First-principles data

a-SiO2 surface, OH coverage 4.1 nm⁻², reaction O-H* + SiH4 → O-SiH3* + H2 (first ligand exchange), surface cell area 1.45 nm² by ωB97M-V//r2SCAN+rVV10 (remark: not checked against measurements; one patch of a glass that a learned potential made) → ΔE_ads before reaction (negative if bound) -0.37 eV, reaction energy with both reactants and products at infinite separation -0.84 eV, reaction energy from separated reactants to separated products, best site found -0.97 eV, ΔE_rxn from the separated reactants to the adsorbed products, prior to desorption -0.88 eV, desorption energy of the gaseous product 0.04 eV
clean mixed-dimer InP(001)-(2×4) surface, reaction PH2C(CH3)3(g) → PHC(CH3)3* + H* (dissociative adsorption; PHC(CH3)3 goes to the In atom and H to the P atom) at the two atoms of one dimer (bare In and bare P), surface cell area 2.77 nm² by ωB97M-V//r2SCAN+rVV10 (remark: not checked against measurements) → ΔE_ads before reaction (negative if bound) -1.04 eV, reaction energy ΔE, separated reactants → product -0.91 eV
H-terminated Si(110) except at the reaction site, reaction SiH2Cl2(g) → SiHCl2* + H* (dissociative adsorption) at two bonded surface atoms (bare Ge and bare Ge), surface cell area 1.25 nm² by HSE06-D3(BJ)//r2SCAN+rVV10 (remark: not checked against measurements) → ΔE_ads before reaction (negative if bound) -0.55 eV, reaction energy ΔE, separated reactants → product -2.01 eV
a-InGaZnO4 surface, OH coverage 6.9 nm⁻², reaction O-SiHCl2* + H2O → O-SiHCl(OH)* + HCl (co-reactant's ligand exchange; following O-H* + SiHCl3 → O-SiHCl2* + HCl; the grafted Si is bonded to one O of the surface), surface cell area 1.16 nm² by RPBE//r2SCAN+rVV10 (remark: not checked against measurements; one patch of a glass that a learned potential made) → ΔE_ads before reaction (negative if bound) -0.29 eV, reaction energy with both reactants and products at infinite separation -0.06 eV, reaction energy from separated reactants to separated products, best site found -0.30 eV, ΔE_rxn from the separated reactants to the adsorbed products, prior to desorption -0.01 eV, desorption energy of the gaseous product -0.05 eV
hydroxylated β-Ga2O3 substrate, (010) face, OH site density 5.8 nm^-2 (terminal) and 5.8 nm^-2 (bridging), reaction O-H* + SnCl4 → O-SnCl3* + HCl (first ligand exchange), surface cell area 1.37 nm² by ωB97M-V//r2SCAN+rVV10 (remark: not checked against measurements) → ΔE_ads before reaction (negative if bound) -1.81 eV, reaction energy with both reactants and products at infinite separation -0.43 eV, reaction energy from separated reactants to separated products, best site found -1.34 eV, ΔE_rxn from the separated reactants to the adsorbed products, prior to desorption -0.57 eV, desorption energy of the gaseous product 0.14 eV
otherwise H-covered Si(110), reaction In(CH3)3(g) → In(CH3)2* + CH3* (dissociative adsorption) at two bonded surface atoms (bare Si and bare Si), 1.25 nm² cell by HSE06-D3(BJ)//r2SCAN+rVV10 (remark: not checked against measurements) → ΔE_ads before reaction (negative if bound) -0.90 eV, reaction energy ΔE, separated reactants → product -3.38 eV
(2×1)-reconstructed Ge(100) carrying one Cl on every dimer atom, etch step (*Ge)2GeCl2 + Cl(g) → (*Ge)GeCl3 + *Ge• (Cl• breaking the Ge-Ge back bond; once the site has reacted with 1 Cl2), surface unit cell of 1.28 nm² by HSE06-D3(BJ)//r2SCAN+rVV10 (remark: not checked against measurements; includes the strain of a crowded layer; without the halogen atom's spin-orbit coupling) → adsorption energy of the reactant in the initial state, negative when bound -0.27 eV
hydroxylated monoclinic-phase HfO2 (-111), OH site density 2.3 per nm² terminal plus 2.3 per nm² bridging, reaction O-H* + HfI4 → O-HfI3* + HI (first ligand exchange), surface cell area 1.31 nm² by r2SCAN+rVV10 (remark: not checked against measurements; other bonds change too) → ΔE_ads before reaction (negative if bound) -2.92 eV
bare tetragonal SrTiO3(001), TiO2-ended, etch step CH3F(g) → CH3 (on 1 O) + F (on 1 Ti) (CH3F breaking its C-F bond), 1.21 nm² cell by rev-vdW-DF2//r2SCAN+rVV10 (remark: not checked against measurements) → adsorption energy of the reactant in the initial state, negative when bound -0.55 eV, ΔE_rxn (separated reactants → product) -1.59 eV
F/NH-terminated β-Si3N4(0001) (6.0 F/nm², 6.0 NH/nm²), etch step (*N)2(*NH)SiF + H2O(g) → (*N)2SiF(OH)···*NH2 (H2O adding across the Si-N back bond (to *NH)), 1.50 nm² supercell by HSE06-D3(BJ)//r2SCAN+rVV10 with a CCSD(T) cluster correction (remark: not checked against measurements) → energy of adsorption before reaction (negative = favourable) -0.36 eV, ΔE (separated reactants → product) 0.70 eV
fluorinated α-Al2O3(0001), with 10.2 F per nm², ligand transfer F* + Al(CH3)3 → CH3* + AlF(CH3)2, which hands CH3 to a top Al atom (originally bonded to 2 O and 2 F), 1.37 nm² cell by HSE06-D3(BJ)//r2SCAN+rVV10 (remark: not checked against measurements; the starting site has a lower form) → adsorption energy of the reactant in the initial state, negative when bound -1.49 eV, energy of the separated products relative to the separated reactants -0.47 eV, ΔE_rxn (separated reactants → adsorbed products, before desorption) -1.61 eV, product desorption energy 1.13 eV
hydroxylated wurtzite ZnO(0001), with 5.6 bridging OH per nm², reaction O-H* + SnMe4 → O-SnMe3* + CH4 (first ligand exchange), 1.08 nm² cell by RPBE//r2SCAN+rVV10 (remark: not checked against measurements; the polar slab has an unscreened field) → ΔE_ads before reaction (negative if bound) 0.75 eV, reaction energy with both reactants and products at infinite separation -0.03 eV, reaction energy from separated reactants to separated products, best site found -0.25 eV, ΔE_rxn from the separated reactants to the adsorbed products, prior to desorption 0.30 eV, desorption energy of the gaseous product -0.33 eV
clean AlAs (110), reaction Mg(C5H5)2(g) → MgC5H5* + C5H5* (dissociative adsorption; MgC5H5 goes to the As atom and C5H5 to the Al atom) at two bonded surface atoms (bare Al and bare As), surface cell area 1.36 nm² by RPBE//r2SCAN+rVV10 (remark: not checked against measurements) → ΔE_ads before reaction (negative if bound) 0.09 eV, product energy referenced to the separated reactants, at the energetically preferred site found 0.38 eV
otherwise H-covered Si(001)-2×1, with one As atom just under the site, reaction Ge2H6(g) → GeH3* + GeH3* (dissociative adsorption) at the two atoms of one dimer (bare Si and bare Si), 2.36 nm² cell by rev-vdW-DF2//r2SCAN+rVV10 (remark: not checked against measurements) → ΔE_ads before reaction (negative if bound) -0.42 eV, reaction energy ΔE, separated reactants → product -1.68 eV
AlN(10-10) with full NH2 coverage of the surface Al sites and full H coverage of the surface N sites (one per site), reaction N-H* + WF6 → N-WF5* + HF (first ligand exchange), surface cell area 0.93 nm² by rev-vdW-DF2//r2SCAN+rVV10 (remark: not checked against measurements; other bonds change too) → ΔE_ads before reaction (negative if bound) -1.10 eV, reaction energy with both reactants and products at infinite separation -0.87 eV, ΔE_rxn from the separated reactants to the adsorbed products, prior to desorption -1.31 eV, desorption energy of the gaseous product 0.44 eV
GaN(000-1):H, reaction H(g) + H* → H2(g) (abstraction by a radical) at a surface N atom, 0.75 ML H coverage, 1.05 nm² surface cell by r2SCAN+rVV10 (remark: not checked against measurements) → ΔE_ads before reaction (negative if bound) -0.09 eV, reaction energy with both reactants and products at infinite separation 0.05 eV, ΔE_rxn from the separated reactants to the adsorbed products, prior to desorption -0.02 eV, desorption energy of the gaseous product 0.07 eV
stepped H-terminated 4H-SiC(000-1) surface with bilayer-high steps, reaction SiHCl(g) + H* → SiH2Cl* (insertion in a surface bond) at a surface Si atom at a step's edge, surface cell area 2.62 nm² by ωB97M-V//r2SCAN+rVV10 (remark: not checked against measurements) → ΔE_ads before reaction (negative if bound) -0.79 eV, reaction energy ΔE, separated reactants → product -1.92 eV
(111) surface of CaF2, ligand transfer F* + Al(CH3)3 → CH3* + AlF(CH3)2, which hands CH3 to a top Ca atom (originally bonded to 7 F), surface unit cell of 1.52 nm² by RPBE//r2SCAN+rVV10 (remark: not checked against measurements) → adsorption energy of the reactant in the initial state, negative when bound -0.29 eV